Computed values

Sn at the coincidence interface of Al(111) with Al2-terminated α-Al2O3(0001), 1 solute per 0.83 nm², 3:1 surface unit cell match, twist angle 30°, Al₂O₃ strain 2.8% and 2.8% by RPBE (remark: the same calculation in r2SCAN missed its lab check; an idealized interface, with no sites tried inside the Al2O3; the interface's composition is only metastable; the fracture surfaces are metastable; the host has moments that may be an artifact; the conductor would break within itself first) → Δ(2γ_int) per solute atom in the Rice-Wang model, solute on the Al fracture surface (negative = embrittling) -0.75 eV
substitutional S on the Ni sublattice at the Σ5 (310)/[001] STGB in fluorite NiSi₂, area per solute atom of 0.92 nm² by DFT (PBEsol) (remark: not checked against measurements; the fracture surfaces are metastable; the cut leaves faces that lie above the crystal's plain ones) → change in ideal work of separation per segregant atom, Rice-Wang thermodynamic model, segregant remaining at its as-fractured site (negative if embrittling) 0.56 eV
Sb-doped Σ9 (221)[11̄0] symmetric tilt grain boundary of fcc Cu, area per solute atom of 0.77 nm² by RPBE (remark: only its sign in r2SCAN was checked against measurements) → change in ideal work of separation per segregant atom, Rice-Wang thermodynamic model, segregant remaining at its as-fractured site (negative if embrittling) -1.03 eV
F at the Mo(110)/Si-terminated 3C-SiC(111) coincidence interface, 1 solute per 0.84 nm², 6:5 surface unit cell match, twist angle 19.5°, SiC strain 2.3% and 0.2% by DFT (r2SCAN) (remark: this method missed its lab check; an idealized interface, with no sites tried inside the SiC; includes a transfer of charge that parted faces wouldn't have) → solute-induced change in the work of separation per solute atom in the Rice-Wang model, solute on the SiC side after fracture (negative = embrittling) -4.00 eV, change in interfacial work of separation ΔW_sep per area, solute on the SiC side after fracture -0.76 J m-2